Calculated properties

With SevenNet-l3i5 (machine-learned potential), we obtain for a neutral vacant nickel site in spinel Co2NiS4 (28-atom supercell, referenced to the pure elements) a formation enthalpy of 1.60 eV.
With PBEsol, we obtain for a neutral Sr-on-Ba antisite (site 1 of 2) in Ba2SrPbSe4 (P2/m) (32-atom cell, from the pure elements) a formation enthalpy of 0.04 eV.
Calculations on a neutral vacant silver site (2-fold site) in Ag3F8V (C222) (36-atom supercell, referenced to the pure elements) with PBEsol yield a formation enthalpy of 0.38 eV.
Calculations on a neutral Mg-on-Li antisite in LiMgPtSb (F-43m) (32-atom cell, from the pure elements) with HSE06 (remark: doubtful: it includes the strain energy of another functional's geometry) yield a formation enthalpy of 1.91 eV.
With AM05, we obtain for neutral interstitial bromine in Br3CsMg (P63/mmc) (30-atom supercell, referenced to the pure elements) (remark: doubtful: it includes the strain energy of another functional's geometry) a formation enthalpy of 1.34 eV.
Calculations on neutral phosphorus on the indium site in ordered In0.25Ga0.75P0.75As0.25 (Pm) (32-atom supercell, referenced to the pure elements) with vdW-DF-cx (remark: doubtful: it includes the strain energy of another functional's geometry) yield a formation enthalpy of 1.92 eV.
With LDA, we obtain for neutral scandium on the lanthanum site (site 2 of 2) in La3ScY12 (P4/mmm) (32-atom supercell, referenced to the pure elements) (remark: doubtful: it includes the strain energy of another functional's geometry) a formation enthalpy of 0.47 eV.
With PET-OMat-S (machine-learned potential), we obtain for a neutral vacant silver site in AgCu6Ni (Pm) (32-atom supercell, referenced to the pure elements) a formation enthalpy of 0.53 eV.
With TM, we obtain for a neutral vacant nitrogen site (next to 3 Nb and 3 Zr) in ordered Zr0.5Ti0.5NbN2 (P3m1) (32-atom supercell, referenced to the pure elements) (remark: doubtful: it includes the strain energy of another functional's geometry) a formation enthalpy of 3.25 eV.
With rVV10, we obtain for a neutral H vacancy in HSbS2 (P-1) (32-atom cell, from the pure elements) a formation enthalpy of 1.09 eV.
With PBEsol, we obtain for a neutral vacant aluminum site in Ag4AlZn2 (Cmmm) (28-atom supercell, referenced to the pure elements) a formation enthalpy of 1.35 eV.
Calculations on neutral interstitial tellurium in AlTe2Zr6 (P31m) (27-atom supercell, referenced to the pure elements) with r2SCAN+SOC (remark: doubtful: it includes the strain energy of another functional's geometry) yield a formation enthalpy of 3.25 eV.
Calculations on a neutral vacant copper site (next to 4 Ag and 8 Cu) in Ag6AlCu5 (Amm2) (36-atom supercell, referenced to the pure elements) with r²SCAN yield a formation enthalpy of 0.64 eV.
Calculations on a neutral vacant arsenic site (site 1 of 2) in ordered InAs0.8Sb0.2 (Cm) (30-atom supercell, referenced to the pure elements) with r2SCAN+D3(BJ)-ATM yield a formation enthalpy of 2.85 eV.
With HSE06, we obtain for a neutral vacant cobalt site in Co2IrSc4 (R-3m) (28-atom supercell, referenced to the pure elements) (remark: doubtful: it includes the strain energy of another functional's geometry) a formation enthalpy of 0.04 eV.
Calculations on neutral gallium on the phosphorus site (site 1 of 3) in Ga6InP3Sb4 (Cm) (42-atom supercell, referenced to the pure elements) with r²SCAN yield a formation enthalpy of 1.36 eV.